Simulation summary

Compound	System	Functional	Cu–N(ring) Wiberg bond index	Lowest Wiberg index between copper and an aqua ligand	Cu–H₂O Wiberg bond order (highest value)
aqueous [Cu(C2H3N3)(H2O)2]⁺	T-shaped, singlet, ligand bound by 1 ring N, protonated at ring N; ligand, in any protonation state: 1,2,3-triazole	ωB97M-V/SMD//B3LYP-D4 with no outer waters	0.26	0.05	0.17
aqueous [Cu(C5H5N)(H2O)2]⁺	distorted T-shaped, singlet, ligand bound by 1 ring N; ligand, in any protonation state: pyridine	ωB97M-V/SMD//B3LYP-D4 with no outer waters	0.26	0.07	0.16